When a pair made of carbon replacing oxygen and magnesium replacing silicon in α-quartz SiO2 [P3221, no. 154] (charge -1, spin 1/2, about C1 symmetry, nucleus: O with 2 Si at 1.61 to 1.63 Å, 2.88 Å from the atom with the most spin) is calculated with r2SCAN on HSE06 geometries, the quadrupole coupling eQVzz/h of ¹⁷O is -4.04 MHz and the net spin on the atom (in its Voronoi cell) is 0.012 electrons.

When Ge on Al's site next to interstitial H in alpha-Al2O3 [R-3c] (charge -1, spin 1/2, about C3 symmetry, nucleus: O with 3 Al at 1.83 to 1.91 Å and 1 Ge at 1.95 Å, 1.95 Å from the atom with the most spin, mean of 3 alike) is calculated with r2SCAN on HSE06 geometries, the quadrupole coupling eQVzz/h of ¹⁷O is 2.49 MHz and the net spin on the atom (in its Voronoi cell) is 0.065 electrons.

We ran PBEsol on HSE06 geometries on Na on Ga's site in beta-Ga2O3 [C2/m] (charge -1, spin 1/2, on the Ga site with 6 O at a mean 2.00 Å, about C1 symmetry, nucleus: O with 2 Ga at 1.77 to 1.78 Å and 1 Na at 2.11 Å, 3.18 Å from the atom with the most spin) (remark: the sign means little, as η is near 1) and found that its quadrupole coupling eQVzz/h of ¹⁷O is -4.27 MHz.

When yttrium replacing hafnium in monoclinic HfO2 [P21/c, no. 14] (charge 0, spin 1/2, about C1 symmetry, nucleus: O with 3 Hf at 2.05 to 2.16 Å, 2.62 Å from the atom with the most spin) is calculated with r2SCAN on HSE06 geometries (remark: a lower, rearranged state exists), the quadrupole coupling eQVzz/h of ¹⁷O is -1.64 MHz and the net spin on the atom (in its Voronoi cell) is 0.109 electrons.

When the nitrogen interstitial in InGaZnO4 [P2/m, no. 10] (Ga and Zn ordered in rows, charge +1, spin 1, about Cs symmetry, nucleus: O with 1 Zn at 2.00 Å and 3 In at 2.14 to 2.17 Å, 2.84 Å from the atom with the most spin, mean of 2 alike) is calculated with r2SCAN on HSE06 geometries (remark: this charge is never the stable one), the quadrupole coupling eQVzz/h of ¹⁷O is 0.89 MHz and the net spin on the atom (in its Voronoi cell) is 0.030 electrons.

We ran r2SCAN on HSE06 geometries on a pair made of a missing hafnium atom and the hydrogen interstitial in zircon-type HfSiO4 (charge 0, spin 1/2, about C1 symmetry, nucleus: O with 1 Si at 1.61 Å and 2 Hf at 2.13 to 2.27 Å, 2.73 Å from the atom with the most spin) (remark: this charge is never the stable one; the sign means little, as η is near 1) and found that its quadrupole coupling eQVzz/h of ¹⁷O is -2.44 MHz.

When Cu on Ti's site in anatase TiO2 [I41/amd] (charge +1, spin 2, about Cs symmetry, nucleus: O with 3 Ti at 1.90 to 2.04 Å, 3.87 Å from the atom with the most spin, mean of 2 alike) is calculated with r2SCAN on HSE06 geometries (remark: a lower, rearranged state exists), the quadrupole coupling eQVzz/h of ¹⁷O is 1.24 MHz and the net spin on the atom (in its Voronoi cell) is 0.066 electrons.

We ran r2SCAN on HSE06 geometries on nitrogen replacing oxygen in α-quartz GeO2 [P3121, no. 152] (charge +1, spin 1, about C1 symmetry, nucleus: O with 2 Ge at 1.75 Å, 3.05 Å from the atom with the most spin) (remark: a lower, rearranged state exists) and found that its quadrupole coupling eQVzz/h of ¹⁷O is -7.07 MHz and its net spin on the atom (in its Voronoi cell) is 0.017 electrons.